NaAg4I5 in I4/mmm | DFT (r2SCAN) | computed smallest direct gap: 2.607 eV
Na2SrAsF in P4/mmm | PET-MAD-S 1.6 (machine-learned potential) | compression modulus: 43 GPa
ZnSiPSb in Cc, -1.5% biaxial strain in the (001) plane | r2SCAN+D3(BJ)-ATM | computed smallest direct gap: 1.258 eV
TaVTi4Ga2 in I4/mmm, -2% biaxial strain in the (001) plane | DFT-PBEsol | lowest zone-center optical phonon frequency (negative if imaginary): 78.43 cm^-1
La2In2O2Se3S in Pmc2_1 | HISS | V/N: 21 A^3/atom
SrTiPt2In in I-4m2 | hybrid DFT (HSE06) | computed energy gap: 0.0 eV
Cd2ZnHgTe4 in Pm | DFT-PBEsol | average electron effective mass: 0.04 m0
InMg5 in P4/mmm | DFT (r2SCAN) | V/N: 23 A^3/atom
In2Al2N3As in R3m | hybrid DFT (HSE06) (remark: doubtful: it includes the strain energy of another functional's geometry) | enthalpy of formation: -0.4 eV per atom
YBiO2I2 in P4mm, +2% (001) biaxial strain | r2SCAN+D3(BJ) | a-axis length: 4.033 Å | unit-cell parameter c: 9.087 Å | mass density: 6.557 g cm⁻³ | average nearest-neighbour interatomic distance: 2.658 Å | smallest first-neighbour distance of oxygen: 2.270 Å | maximum first-shell O–neighbour separation r_max: 2.345 Å
anti-K2NiF4-type Ca4Bi2O, +4.5% shear, axes [001] and [110] | DFT-PBEsol | strain energy per atom: 4.020 meV/atom | shear stress: 1.122 GPa
MgBi2O6 in P4_2/mnm, uniaxially strained by +2% along [001] | N12 | V/N: 13 A^3/atom
AgMnSe2 in I-42d | MACE-MPA-0 (machine-learned potential) (remark: not the ground state) | Hill-averaged shear modulus GH: 9.24 GPa | Young's modulus (Voigt–Reuss–Hill average): 26.21 GPa | Hill-averaged Poisson ratio: 0.419 | speed of sound (longitudinal, polycrystalline): 3.579 km/s | polycrystalline transverse sound velocity: 1.337 km/s | Debye temperature from elastic wave velocities: 152.9 K
PtGaF6 in C2/m | r2SCAN+rVV10 | lowest zone-center optical phonon frequency (negative if imaginary): 75.96 cm^-1
Sn2VS3Se3 in P3m1, at 1 GPa | rVV10 | lowest zone-center optical phonon frequency (negative if imaginary): -95.28 cm^-1
GaAl4N2P3 in I-4m2 | DFT (r2SCAN) | enthalpy of formation: -0.8 eV per atom